Computed values

## amorphous phase of InGaZnO4 (270 K/ps quench), Ga atom (neighbours O at 1.85, 1.87, 1.96 and 2.06 Å; H at 1.67 Å; nearest metal Zn at 2.82 Å; 1.67 Å from the defect) at interstitial H (charge -1; as H on metal; nearest metals Ga at 1.7 Å, Ga at 1.8 Å, Ga at 2.5 Å, In at 2.8 Å and Ga at 3.2 Å)
DFT (r2SCAN) results
remark: not checked against measurements; a learned potential made the glass; usually not the lowest form at this charge; includes a lasting rearrangement of the glass; without the cell's charged background, about 0.2 eV higher per unit of positive charge; with the core hole its sign may differ
Ga 1s BE shift (initial state only) vs. mean Ga BE of the defect-free film: -0.41 eV
change in the atom's initial-state Ga 1s binding energy on introducing the defect: -0.14 eV